D019 Mg0.25Cd0.75, Hg_Cd, 1/18 substitution | PET-MAD-S 1.6 (machine-learned potential) | substitution energy: -0.03 eV
GaAlB4N6 (Cm), Pb substituting for Al, 1 in 6 | DFT-PBEsol (remark: doubtful: it includes the strain energy of another functional's geometry) | substitution energy: 9.98 eV
MoN (P6_3/mmc, No. 194), O_N, 1/16 substitution | DFT-PBE (remark: doubtful: it includes the strain energy of another functional's geometry) | substitution energy: -0.34 eV
ordered Ge0.5Si0.5S2 (I-4, No. 82), B_Ge, 1/5 substitution | RPBE (remark: doubtful: it includes the strain energy of another functional's geometry) | substitution energy: 1.49 eV
NbMoS2Se2 (P-6m2, No. 187), Fe_Mo, 1/4 substitution | DFT (LDA) (remark: doubtful: it includes the strain energy of another functional's geometry) | substitution energy: 2.08 eV
Sn2GeSiO8 (Imm2), In substituting for Sn (site 1 of 2), 1 in 8 | PET-MAD-S 1.6 (machine-learned potential) | substitution energy: 1.81 eV
BP (I-4m2), Si substituting for P, under +1.6% of biaxial strain in the (001) plane, 1 in 16 | SevenNet-l3i5+D3(BJ) (machine-learned potential) | substitution energy: 0.95 eV
HgZn2S2Se (P3m1, No. 156), P_Se (next to 4 Hg), 1/6 substitution | DFT-PBE | substitution energy: 0.80 eV
TlScS2 (P63/mmc), Hg substituting for Sc, under +1% of biaxial strain in the (0001) plane, 1 in 8 | DFT (r2SCAN) | substitution energy: 6.50 eV
Ti3SeS2 (P-6m2, No. 187), Hf_Ti (next to 3 S and 3 Se), 1/12 substitution | revPBE (remark: doubtful: it includes the strain energy of another functional's geometry) | substitution energy: 0.05 eV
Ga5Al2PAs6 (Cm, No. 8), Sb_As (site 5 of 6), 1/18 substitution | DFT-PBEsol (remark: doubtful) | substitution energy: 0.61 eV
pyrite-type RhTe2, P_Te, 1/16 substitution | AM05 (remark: doubtful: it includes the strain energy of another functional's geometry) | substitution energy: 0.10 eV
ordered Si2.5Ge1.5C (C2, No. 5), Sn_Ge (site 1 of 2), 1/9 substitution | LAK (remark: doubtful: it includes the strain energy of another functional's geometry) | substitution energy: 0.53 eV
InAlN2 (R3m), Si substituting for In, 1 in 7 | MACE-MPA-0 (machine-learned potential) | substitution energy: -3.66 eV
tetragonal Mn2As (P4/nmm, No. 129), Ge_As, 1/8 substitution | MACE-MPA-0 (machine-learned potential) | substitution energy: 0.35 eV
TaMoSe4 (P-6m2, No. 187), As_Se (next to 3 Mo), 1/16 substitution | PET-OMat-S (machine-learned potential) (remark: doubtful: it includes the strain energy of another functional's geometry) | substitution energy: 1.27 eV
SnSi5 (Fmm2), Ge substituting for Si (site 6 of 7), 1 in 30 | DFT (r2SCAN) (remark: doubtful: it includes the strain energy of another functional's geometry) | substitution energy: 0.00 eV
ordered InP0.5As0.5 (P3m1, No. 156), Ge_In (next to 3 As and 1 P), 1/18 substitution | DFT (LDA) (remark: doubtful: it includes the strain energy of another functional's geometry) | substitution energy: 0.77 eV
AlGaNP (R3m, No. 160), Si_P, 1/7 substitution | PBEsol+D3(BJ) (remark: doubtful: it includes the strain energy of another functional's geometry) | substitution energy: 2.22 eV
WSi2 (Immm, No. 71), Zn_Si, 1-in-18 doping, with -0.5% equibiaxial strain parallel to (100) | PET-OMAD-S (machine-learned potential) | substitution energy: 1.05 eV
Ti4GeSi7 (C2), Ta substituting for Ti (site 2 of 3), 1 in 8 | WC (remark: doubtful: it includes the strain energy of another functional's geometry) | substitution energy: 0.22 eV
diamond (C), Al_C, 1/54 substitution | PET-MAD-S 1.6+D3(BJ) (machine-learned potential) | substitution energy: 7.33 eV
PdZrWS6 (Cm), Bi substituting for S (site 3 of 6), 1 in 18 | PBE+D3(BJ) | substitution energy: 1.05 eV
ordered AlP0.75As0.25 (R3m, No. 160), Ga_Al (site 3 of 4), 1/16 substitution | PBE+D3(BJ) (remark: doubtful: it includes the strain energy of another functional's geometry) | substitution energy: 0.37 eV
rutile IrO2, N_O, 1/16 substitution | DFT-PBE (remark: doubtful: it includes the strain energy of another functional's geometry) | substitution energy: 1.60 eV
Cu4OSe (P-43m, No. 215), Br_Se, 1/4 substitution | DFT-PBEsol | substitution energy: 1.85 eV
Ta6GeSi (Pm-3), In substituting for Si, 1 in 4 | MACE-MPA-0 (machine-learned potential) | substitution energy: 2.02 eV
Ge5Si7 (R3, No. 146), P_Ge (site 5 of 5), 1/10 substitution | DFT (LDA) (remark: doubtful: it includes the strain energy of another functional's geometry) | substitution energy: 0.25 eV
PtMg2 (Fm-3m), Sn substituting for Mg, 1 in 16 | PET-OMAD-S (machine-learned potential) | substitution energy: -0.26 eV
WS2 (P6_3/mmc, No. 194), Bi_S, 1/16 substitution | DFT-PBEsol (remark: doubtful: it includes the strain energy of another functional's geometry) | substitution energy: 3.19 eV
Ti2NbAl9 (C2/m, No. 12), Hg_Al (site 1 of 4), 1/18 substitution | optB88-vdW (remark: doubtful: it includes the strain energy of another functional's geometry) | substitution energy: 1.54 eV
TiNiSi2 (Pmm2, No. 25), In_Si (site 1 of 2), 1/16 substitution | RPBE (remark: doubtful: it includes the strain energy of another functional's geometry) | substitution energy: 1.10 eV